Computed values

Ag2BaS3SeSn (space group No. 1), Al on the Sn site, in the growth limit that most favours this defect by r²SCAN+rVV10 with HSE06 band edges => formation energy with the Fermi level at midgap -0.31 eV
alpha-silicon nitride, Mn on the Si site, direct coordinates 0.08 0.51 0, Wyckoff symbol 6c by HSE06 (remark: further charges may be stable) => E_ZPL (hole capture, initial charge -2) 3.29 eV, lattice reorganization energy λ (h⁺ capture, initial q = -2) 0.86 eV, avg. phonon energy (h⁺ capture at q = -2) 95 meV, lower-bound Huang-Rhys factor for capture of a hole by the defect with charge -2 9.1, crossing-point barrier for nonradiative multiphonon hole capture by the center in charge state -2 1.73 eV, emission peak energy for radiative hole capture in charge state -2 2.43 eV
Bi2DyIO4 (space group No. 123), Te on the I site by r²SCAN with HSE06 band edges => emission FWHM at 300 K for electron capture in charge state 0 0.36 eV
ordered In1.5Ga0.5O3 (111) surface (space group No. 206), top layer 3 O, then 3 O and 6 O by r2SCAN => Δz of surface O (positive away from the slab center) 0.00 angstrom
CuMnO6Sb (100) surface (space group No. 102), top layer 3 O, then CuMnSb, pattern: 1 of 2 that end so, from the bulk band edges by HSE06 => electron affinity 7.0 eV
monoclinic HfO2 (space group P21/c), vacancy of Hf next to interstitial Li by r2SCAN (remark: the host may rearrange around v_Hf(-2)) => Eb (energy cost of separating the pair) for (V_Hf–Li_i) (q = -1) from V_Hf (q = -2) + Li_i (q = +1) 3.16 eV
Cs3F6Tb (100) surface (space group No. 225), top layer half a plane of Cs, then F, from the bulk band edges by HSE06 (remark: 4f levels left out) => electron affinity 0.1 eV
AsCdPSi (space group No. 9), vacancy on the As sublattice by HSE06 => E(+3/+2) - E_VBM 0.12 eV, E_CBM - E(+3/+2) 1.70 eV, E(+2/+1) - E_VBM 0.17 eV, E_CBM - E(+2/+1) 1.65 eV, E(+1/0) - E_VBM 0.68 eV, E_CBM - E(+1/0) 1.14 eV
Al3AuFe2 (101) surface (space group No. 123), top layer Al, then AuAl and, on the other side, top layer Fe, then Fe by r2SCAN => γ_avg 1.63 J m⁻², tensile surface stress averaged over both faces and all in-plane directions 2.5 N/m
Y4Mg3Ru2 (space group P2/m), (10-1) surface, ending in half a plane of Mg over YMg by r2SCAN => mean tensile surface stress (τ11 + τ22)/2 0.1 N/m
CuAu-ordered Ga0.5Al0.5As, H interstitial, in the growth limit that most favours this defect by r²SCAN with HSE06 band edges => formation energy with the Fermi level at midgap 2.05 eV
C (carbon) (space group No. 227), H-Mg pair (H_i–Mg_C) by r2SCAN (remark: at or just beyond a band edge in HSE06) => E(+2/+1) - E_VBM -0.49 eV
YSi2 (space group P6/mmm), (10-11) surface, ending in Si over Y by r2SCAN => WF 4.1 eV [experimental value: YSi2 (phase not stated): work function 3 eV]
Ba3Cr2S6 (11-20) surface (space group No. 167), top layer 2 Ba, then 2 S by r2SCAN => calculated surface bandgap Eg 1.29 eV
Fe2Ga3 (10-10) surface (space group No. 164), top layer half a plane of Ga, then FeGa by r2SCAN => mean tensile surface stress (τ11 + τ22)/2 1.1 N/m
Ca0.5Ba0.5WO4 (space group No. 15), disordered solid solution by r2SCAN => mixing enthalpy 25.7 meV per atom, interaction parameter of mixing Ω_mix 0.616 eV per shared site, theoretical density 6.26 g/cm^3, departure of the cell volume from Vegard's law (positive if larger) 0.4 %
A-lanthanum oxide, H-N pair (H_i–N_O) by HSE06 => E(0/-2) - E_VBM 4.11 eV, E_CBM - E(0/-2) 1.20 eV
CuO6Y3 (space group No. 2), Cl on the O site, site multiplicity 2, Wyckoff letter i, coordinates 0.15, 0.29, 0.39 by HSE06 => E(+1/0) - E_VBM 0.90 eV, E_CBM - E(+1/0) 1.36 eV
fergusonite gadolinium niobate (110) surface, top layer GdO, then O by r2SCAN => sphere-integrated magnetic moment of the topmost gadolinium atoms 6.79 Bohr magnetons
CoO6Y3 (100) surface (space group No. 36), top layer half a plane of O, then Y, half a plane of O and YCoO2, from the bulk band edges by r²SCAN+U => electron affinity 3.9 eV
Mg2S3Zn (space group No. 9), vacancy on the Mg sublattice, 4a (0, 0.08, 0) by r²SCAN with HSE06 band edges (remark: further charges may be stable) => number of unpaired spins in charge state +3 1, number of unpaired spins in charge state +2 0.00, number of unpaired spins in charge state -1 1, number of unpaired spins in charge state -2 0.00
Ti2Ru3As2 (space group R3m), Se on As's site, site 3a at 0 0 0.74 by r²SCAN with HSE06 band edges (remark: further charges may be stable) => E(+1/0) - E_VBM 0.89 eV, E_CBM - E(+1/0) 0.00 eV
monoclinic zirconia, F-F pair (F_i–F_i) by HSE06 (remark: the host may rearrange around F_i–F_i(0); F_i(+1) can rearrange into a lower defect; F_i can rearrange into a lower defect) => Eb (energy cost of separating the pair) for Fermi level at the host's own trapped hole's level 1.04 eV
MgS3Zn2 (space group No. 44), self-trapped electron polaron by r2SCAN (remark: no self-trapped carrier was found) => self-trapping energy 0.00 eV